Ru₆Mn₂NbTa₃ (I4mm) was studied in AM05 (remark: doubtful: it includes the strain energy of another functional's geometry), where its energy of mixing from Ta2MnRu3 and Nb2MnRu3 in the P4/mmm structure equals -0.045 meV/atom.